DFT results

LC-ωPBE-D3(BJ)/SMD//B3LYP-D4 gives the aqueous cleavage of the Si-O bond of Si(OH)3-OH by HF with acetic acid (3 further explicit waters, etchant at 1 mol/L, its parts already together, associative path) (remark: this method missed its lab check) a Gibbs free energy change from the separated reactants to the product complex at 25 °C of -0.8 kJ mol⁻¹. ωB97M-V//ωB97X-D3(BJ) gives the gas-phase dissociation Ta(NtBu)Br2⁻ → TaBr2⁻ + NtBu (remark: not checked against measurements; a ground state's spin is unsure; spin-contaminated) a dissociation energy D_0 of 5.84 eV. HSE06 ΔSCF predicts that an added C atom (bonded to 1 O at 1.20 Å, 1 C at 1.53 Å and 1 Si at 1.92 Å; 0.8 Å into the amorphous SiO2 from the interface) at interstitial C (charge 0; 0.8 Å into the amorphous SiO2 from the interface) in a stack of SiO2 on 4H-SiC(11-20) (remark: atoms' shifts narrowly missed their lab check; one small model of the interface; atoms move off their sites; includes this model's interface dipole) has a C 1s core-level shift (CLS) referenced to the average binding energy inside the 4H-SiC with the defect absent of 3.27 eV. harmonic transition-state theory on rev-vdW-DF2 predicts that bond cleavage in adsorbed SiH2I yielding SiHI* + H* on the Mo/Si termination of tetragonal MoSi2(110) (remark: this method missed its lab check on barriers) has a log10(k1/s⁻¹), forward step, T = 200 °C of 11.0, a log10(k1/s⁻¹), forward step, T = 300 °C of 11.4, a log10(k1/s⁻¹), forward step, T = 400 °C of 11.6 and a log10 of the backward rate constant in site⁻¹ s⁻¹ at 300 °C and unit coverages of 11.9. DFT-HSE06 gives a zinc substitutional (Zn_Si) in silicon (Si) (charge 0, spin 1, about C3v symmetry, nucleus: Si with 4 Si at 2.36 to 2.37 Å, 5.94 Å from the atom with the most spin, mean of 6 alike) (remark: the ground state is unsure; sensitive to the k-mesh; the isotropic part lacks core polarization) a ²⁹Si isotropic hf coupling (Axx + Ayy + Azz)/3 of -5.81 MHz and a ²⁹Si anisotropic HFCC A_aniso (A∥ = A_iso + 2A_aniso) of -2.44 MHz. r2SCAN (VASP) predicts that Ag-site La at the (111) ISF in silver (Ag) (Fm-3m, cubic) (relative to its site in the bulk) (remark: not checked against measurements) has a segregation energy in a hexagonally stacked layer 1.2 Å from the fault centre of -0.038 eV, a site energy at 3.6 Å from the fault center (cubic stacking) of -0.018 eV, a site energy at 5.9 Å from the fault center (cubic stacking) of 0.004 eV and a site energy at 10.7 Å from the fault center (cubic stacking) of 0.000 eV. ωB97M-V//ωB97X-D3(BJ) gives gaseous ZnEtF (name: ethylfluorozinc) (remark: not checked against measurements; the ion is at best metastable; a dipole-bound anion wouldn't show in this basis) an adiabatic electron affinity Eea of -0.03 eV. rev-vdW-DF2 predicts that Al(CH3)2 on the (0001) surface of ruthenium (remark: some starts fell apart, so it may be short-lived) has a minimum adsorbate–surface Al–Ru distance of 2.56 Å, a minimum adsorbate–surface C–Ru distance of 2.29 Å, a longest intra-adsorbate Al-C bond length of 2.23 Å and a longest intra-adsorbate C-H bond length of 1.11 Å. PBEsol on r2SCAN+rVV10 geometries predicts that an M-phase (P21/c) HfO2 (111) film with 5 layers of metal ions and vacuum on both sides (with 2 × (O replaced by NH) on each face per 49 Å² cell) (remark: not checked against measurements) has a surface energy (mean of both faces, relative to the crystal and free NH3 and H2O at 0 K) of 1.96 J/m2, an E_rel w.r.t. bulk monoclinic P21/c, NH3(g) and H2O(g) at 0 K of 593.8 meV per cation and a ΔE per O → NH substitution vs. the bare slab (NH3 in, H2O out, negative if favorable) of 0.844 eV. HSE06 on r2SCAN geometries gives an O atom (bonded to 2 Ga and 2 Zn; 3.57 Å from the defect) at interstitial H (charge +1; as a hydroxyl; nearest metals Zn at 2.7 Å, Zn at 2.7 Å, Zn at 2.7 Å, Zn at 3.5 Å and In at 3.8 Å) in a-InGaZnO4 at a low density of 5.24 g/cm³ (remark: such values missed their lab check; a learned potential made the glass) a nuclear quadrupole coupling constant C_Q of ¹⁷O of -3.22 MHz. rev-vdW-DF2//r2SCAN+rVV10 gives H2O adsorbed on a full inhibitor layer of butylphosphonic acid (bound by BuPO3H2 + OH* → PC4H10O3* + H2O; 3.4 per nm²) on amorphous TiO2 surface bearing 4.1 OH groups per nm² (1.46 nm² cell) (remark: r2SCAN+rVV10 missed its lab check on layers' densities and losses; one patch of a glass that a learned potential made) a non-dissociative adsorption energy (negative if bound) of -0.64 eV. DFT-r2SCAN predicts that a vanadium interstitial in zinc-blende SiGe (F-43m, cubic) (an ordered alloy, net spin 2 μB at charge +1 and 1 μB at charge 0, in a metastable form at charge +1) (remark: the spin is unsure; from an extrapolated curve; such barriers missed their lab check, and real ones can be far lower) has an Eb,n (classical, CC diagram, q = +1 before capture) of 0.08 eV and an Eb,p (classical, CC diagram, q = 0 before capture) of 0.84 eV. RPBE on rev-vdW-DF2 geometries gives one Mo atom on free-standing monolayer 1H-NbS2 with two S vacancies, one in each face and as close as they can be (remark: the same calculation in r2SCAN+rVV10 missed its lab check) an Eb at the lowest-energy site, relative to the free atom (positive = bound) of 4.67 eV, a transition-state energy for penetration relative to the free atom of -2.56 eV, an energy of the most strongly bound site measured from the adatom state on the pristine sheet of -0.32 eV and a relative energy of the pass-through transition state (zero: adatom on pristine sheet) of 1.78 eV. DFT-r2SCAN predicts that a magnesium–hydrogen defect pair (Mg_Si–H_i) in low quartz (silica) (charge -1, C1 symmetry) has a H-O bond distance at the defect in the 72-site cell with one k-point of 0.974 Å, a H···O separation between the defect's hydrogen atom and the nearest acceptor it points towards in the 72-site cell with a single k-point of 2.318 Å and a total spin magnetic moment of 0 Bohr magnetons. r2SCAN+rVV10//rev-vdW-DF2 predicts that the reaction Mo(PhEt)2(g) + 11 CH3OH(g) → Mo(s) + 11 CO(g) + 16 CH4(g) (PhEt: ethylbenzene) (remark: this method missed its lab check, putting depositions too far uphill) has an electronic energy of reaction of 1.23 eV, a reaction free energy ΔG(T = 200 °C, pi = 1 bar for each gas) of -10.51 eV, a reaction free energy ΔG(T = 300 °C, pi = 1 bar for each gas) of -12.61 eV and a reaction free energy ΔG(T = 400 °C, pi = 1 bar for each gas) of -14.68 eV. r2SCAN on r2SCAN+rVV10 geometries gives reacted SiMeCl3 (split into CH3Cl2Si (on Al and O) and Cl (on Al)) on Al2O3(0001) (α phase, clean surface) (coverage 0.73 per nm²) (remark: other products may be lower) a change in vacuum level on adsorption (after minus before) of 0.64 eV.